Computed values

Formula & Symmetry & Case & Method & Remark & Result \\
\hline
M'-YTaO4 & P2/c & Na substituting for Y, 1 in 4 & DFT (PBEsol) & - & cell spin magnetic moment 1.995 μ_B; highest spin magnetic moment among all atomic sites 0.421 μ_B \\
SrMg5 & P6/mmm & - & HSE12s & - & mean density of states in a window of roughly ±0.4 eV centred on E$_{F}$ 0.514 states/eV per atom \\
Ir$_{3}$Y$_{2}$LaMg$_{3}$ & Amm2, no. 38 & - & DFT (PBEsol) & - & calculated electronic band gap 0.00 eV \\
Cu2PSe4 & I-42m & S substituting for Se, 1 in 20 & PET-MAD-S 1.6 (machine-learned potential) & - & energy of substitution -0.28 eV \\
Bi$_{2}$AgLiSe$_{4}$ & P2/m, no. 10 & point defect Ag$_\text{Li}^{0}$, 32 atoms per supercell & HSE06 hybrid DFT & - & calculated max. energy gap near E$_{F}$ 0.855 eV; calculated highest occupied to lowest unoccupied eigenvalue gap 0.855 eV \\
Ru2CuAl3 & P4/nmm & (100) surface, 6.3 Å film & SevenNet-l3i5 (machine-learned potential) & - & surface formation energy 1.82 J/m2 \\
ordered W$_{0.8}$Mo$_{0.2}$GeSi & Cm, no. 8 & point defect V$_\text{Ge}^{0}$ (next to 2 Ge, 3 Si and 5 W), 30 atoms per supercell & HSE06 hybrid DFT & - & mean density of states in a window of roughly ±0.4 eV centred on E$_{F}$ 0.287 states/eV per atom \\
TlHgRbCl$_{6}$ & P312, no. 149 & - & MACE-MPA-0 (machine-learned potential) & - & volume per atom 34.7 A^3/atom \\
HfAuZn4 & P6/mmm & (11-20) surface, 4.3 Å film & HSE06 hybrid DFT & - & mean density of states in a window of roughly ±0.2 eV centred on E$_{F}$ 0.469 states/eV per atom \\
Co$_{5}$Rh$_{3}$Ru$_{2}$ & P3m1, no. 156 & point defect Ni$_\text{Ru}$ (site 2 of 2), dopant: Ni, 16.7% & r2SCAN meta-GGA & - & mean density of states in a window of roughly ±0.4 eV centred on E$_{F}$ 0.959 states/eV per atom; spin polarization ratio near the Fermi energy -25.82 %; cell spin magnetic moment 34.08 μ_B; highest spin magnetic moment among all atomic sites 2.061 μ_B \\
Cr$_{2}$YSrO$_{8}$ & I$\bar{4}$m2, no. 119 & point defect V$_\text{O}^{0}$ (site 2 of 2), vs. pure elements, 36 atoms/cell & DFT (PBEsol) & - & defect formation energy 4.19 eV \\
MnNa$_{2}$H$_{6}$ & Fm$\bar{3}$m, no. 225 & - & vdW-DF-cx+SOC & - & highest spin magnetic moment among all atomic sites 3.022 μ_B; highest atom-resolved orbital moment m$_{L}$ in absolute value 0.002 μ_B \\
Ba2Pd4SnSb3 & C222 & - & DFT (PBEsol) & - & mean density of states in a window of roughly ±0.4 eV centred on E$_{F}$ 0.518 states/eV per atom \\
Al$_{2}$CuY & C2/m, no. 12 & point defect V$_\text{Cu}^{0}$ (site 2 of 2), 36 atoms per supercell & AM05 & - & mean density of states in a window of roughly ±0.4 eV centred on E$_{F}$ 0.557 states/eV per atom \\
BaMnAs2O8 & C2/m & (100) surface, 4.0 Å film & DFT (PBEsol) & not the ground state; doubtful & work function 6.46 eV \\
Cu$_{2}$Sb$_{2}$O$_{2}$SSe & P4mm, no. 99 & - & r2SCAN meta-GGA & - & volume per atom 15.8 A^3/atom \\
NiPt$_{2}$Ti$_{3}$Ge$_{3}$(010) slab & Imm2, no. 44 & 12.3 Å thick layer & DFT (PBEsol) & - & work function 4.39 eV \\
β-gallium(II) sulfide & - & point defect Te$_\text{S}$, 1/16 substitution & HSE06+D3(BJ) & doubtful: it includes the strain energy of another functional's geometry & energy of substitution 1.28 eV \\
Al$_{2}$Ga$_{2}$NP$_{3}$(11$\bar{2}$0) slab & R3m, no. 160 & 7.3 Å thick layer & HSE06 hybrid DFT & - & surface formation energy 0.52 J/m2 \\
InFe$_{2}$Ba$_{3}$O$_{9}$ & P$\bar{3}$m1, no. 164 & point defect V$_\text{Fe}^{0}$, 30 atoms per supercell & r²SCAN+rVV10 & - & mean density of states in a window of roughly ±0.4 eV centred on E$_{F}$ 0.279 states/eV per atom; highest spin magnetic moment among all atomic sites 2.626 μ_B \\
InPtTi$_{6}$ & Pm$\bar{3}$, no. 200 & point defect O$_\text{i}^{0}$, 32 atoms per supercell & r²SCAN+D3(BJ)-ATM & - & mean density of states in a window of roughly ±0.4 eV centred on E$_{F}$ 1.027 states/eV per atom \\
NbScSi & P4/nmm, no. 129 & point defect Nb$_\text{Sc}^{0}$, 24 atoms per supercell & BEEF-vdW & doubtful: the average over energy may be far from the value at the Fermi level itself, and can even change the other way & mean density of states in a window of roughly ±0.4 eV centred on E$_{F}$ 0.739 states/eV per atom \\
PbGa$_{2}$Br$_{6}$ & R3, no. 146 & point defect Sn$_\text{Ga}$ (site 1 of 2), 1/8 substitution & DFT-LDA & - & cell spin magnetic moment 1 μ_B; highest spin magnetic moment among all atomic sites 0.186 μ_B \\
yttrium fluoroselenide & Pnma, no. 62 & point defect H$_\text{i}^{0}$, 24 atoms per supercell & HSE06 hybrid DFT & - & calculated max. energy gap near E$_{F}$ 1.005 eV; calculated highest occupied to lowest unoccupied eigenvalue gap 0.743 eV; cell spin magnetic moment 1 μ_B; highest spin magnetic moment among all atomic sites 0.202 μ_B \\